Computed values

Q: What does binary-encounter-Bethe (BEB) theory on G0W0 levels//ωB97X-D3(BJ) give for gaseous Hf(SiCl3)(NMe2)3 (name: tris(dimethylamido)(trichlorosilyl)hafnium) (remark: not checked against measurements)?
A: The total electron-impact ionization cross section at 70 eV is 44.4 Å², the total electron-impact ionization cross section at 100 eV is 42.7 Å², the total electron-impact ionization cross section at 200 eV is 33.3 Å², the total electron-impact ionization cross section at 500 eV is 19.2 Å² and the total electron-impact ionization cross section at 1000 eV is 11.6 Å².

Q: What does r2SCAN+rVV10 give for the 6-cation-layer free-standing (001) slab of α-PbO2-structured TiO2 (Pbcn) (indexing cell 4.5 × 5.5 × 4.9 Å, surface cell 2×1, HF coverage per face: 2 per 50 Å²) (remark: not checked against measurements; sensitive to the arrangement of H; the k-mesh can miss a band edge)?
A: The ionisation energy (mean of both faces) is 8.02 eV, the electron affinity (mean of both faces) is 4.96 eV and the calculated band gap (counting any surface states) is 3.1 eV.

Q: What does DFT-r2SCAN give for an O atom (neighbours Zn at 1.90 Å (which has 4 O), Zn at 1.94 Å (5 O), In at 2.23 Å (5 O); 2.6 Å from the defect) at interstitial H (charge -1; as H on metal; nearest metals Zn at 1.6 Å, In at 2.0 Å, Zn at 2.7 Å, Zn at 2.8 Å and Zn at 3.1 Å) in a-InGaZnO (In:Ga:Zn = 4:2:3) (remark: not checked against measurements; a learned potential made the glass; usually not the lowest form at this charge; includes a lasting rearrangement of the glass; without the cell's charged background, about 0.2 eV higher per unit of positive charge; with the core hole its sign may differ)?
A: The initial-state O 1s binding-energy shift (relative to its element's mean in the defect-free film) is -0.85 eV and the initial-state O 1s binding-energy shift (relative to the same atom without the defect) is -0.81 eV.

Task: estimate the r2SCAN ΔSCF result for the v(Te)–v(Cd) center in zinc-blende CdTe [F-43m, No. 216] (charge 0, atom: Te with 3 Cd at 2.77 to 2.79 Å, 2.5 Å from the defect) (remark: such values missed their lab check, which had only other elements).
Answer: core-level Te 3d binding-energy shift (relative to the perfect crystal) -0.51 eV, initial-state part of the Te 3d shift (relative to the perfect crystal) -0.54 eV and final-state (screening) part of the Te 3d shift (relative to the perfect crystal) 0.03 eV

Q: What does DFT-r2SCAN give for Gd-doped polar orthorhombic Hf0.5Zr0.5O2 (Pca2₁) with Gd on 12.5% of cation sites and charge-compensating vacancies on 3.12% of O sites (coherent with the (111) plane of the polar phase at 0% biaxial strain, in its own most stable orientation, one SQS supercell (Hf14Zr14Gd4O62)) (remark: not checked against measurements)?
A: The energy relative to the polar Pca21 film is 0.0 meV per formula unit.

Task: estimate the CCSD(T)//ωB97X-D3(BJ) result for the gas-phase dissociative ionization e⁻ + Sc(NMe2)2(OH) → Sc(NMe2)(OH) + NMe2⁺ (rearranged) + 2 e⁻ (remark: not checked against measurements).
Answer: thermochemical threshold energy at 0 K 9.60 eV

Q: What does r2SCAN on HSE06 geometries give for N on O's site next to S on O's site in α-quartz SiO2 [P3221] (charge 0, spin 1/2, about C1 symmetry, nucleus: Si with 2 O at 1.61 to 1.62 Å, 1 N at 1.68 Å and 1 S at 2.09 Å, 1.68 Å from the atom with the most spin) (remark: the isotropic part lacks core polarization)?
A: The isotropic ²⁹Si hyperfine coupling a is 35.6 MHz and the axial ²⁹Si hyperfine coupling b (A∥ = a + 2b) is -0.67 MHz.

Q: What does RPBE//rev-vdW-DF2 give for the reaction SiF3CH3* → SiF2CH3* + F* on Si-terminated ZrSi2(021) (axes c < a < b) (remark: DFT didn't follow the whole path)?
A: The energy of the transition state relative to the gas-phase reactant is 0.91 eV.

Task: estimate the DFT-HSE06 result for the Na(Mg)–B(Mg) center in rock-salt MgO (charge -1, spin 1/2, about Cs symmetry, nucleus: O with 1 B at 1.52 Å, 4 Mg at 2.08 to 2.44 Å and 1 Na at 2.19 Å, 1.52 Å from the atom with the most spin, mean of 2 alike).
Answer: principal ¹⁷O hyperfine value (smallest in size) -55.3 MHz, principal ¹⁷O hyperfine value (middle in size) -55.7 MHz, principal ¹⁷O hyperfine value (largest in size) -73.3 MHz and core-polarization part of the isotropic ¹⁷O hyperfine coupling 2.63 MHz

Task: estimate the HSE06 ΔSCF on r2SCAN+rVV10 geometries result for a surface O atom (bonded to 2 Hf, and to Hf of the adsorbate; 1.0 Å below the adsorbate-free surface's top heavy atom) beside reacted Hf(NMe2)4 (split into C6H19HfN3 (with H from the slab, on Hf and O) and C2H7N (with H from the slab, with no bond to the surface)) on HfO2(-111) (monoclinic, hydroxylated, 2.3 terminal OH + 2.3 bridging OH + 2.3 H2O per nm²) (adsorbed at a surface density of 0.76 × 10¹⁴ per cm²) (remark: its lab check passed, but had no case like this; other products may be lower).
Answer: core-level O 1s binding energy (from the vacuum level of the adsorbate-free surface, calibrated to one measured line) 534.64 eV and core-level O 1s binding-energy shift (relative to the substrate's own line) -0.09 eV

Task: estimate the harmonic transition-state theory on optB88-vdW//rev-vdW-DF2 result for SiH4* → SiH3* + H* on the Si-terminated NiSi2(111) surface with 5.2 CH2CHCH2/nm² preadsorbed (surface cell area 1.15 nm²) (remark: the same calculation in rev-vdW-DF2 missed its lab check on clean surfaces' barriers; the surface itself rearranges; the layer has a lower arrangement that the search missed; the search may have missed a lower arrangement of the layer).
Answer: log10 of the forward rate constant in s⁻¹ (200 °C) -5.1, log10 of the forward rate constant in s⁻¹ (300 °C) -2.5, log10 of the forward rate constant in s⁻¹ (400 °C) -0.6 and log10 of the backward rate constant in s⁻¹ (300 °C, per site at unit coverages) -3.9

Q: What does DFT-r2SCAN give for interstitial Li at the Ga core of the Lomer edge dislocation in GaAs [F-43m] (Burgers vector 1/2⟨110⟩, line along ⟨110⟩, glide plane (001), core structure: 5/7 ring, one defect per 16.0 Å of line) (remark: the crystal between the cell's cores is strongly sheared)?
A: The distance from Li to its nearest atom (in the bulk, charge +1) is 2.50 Å and the Löwdin charge of Li (in the bulk, charge +1) is 0.76 e.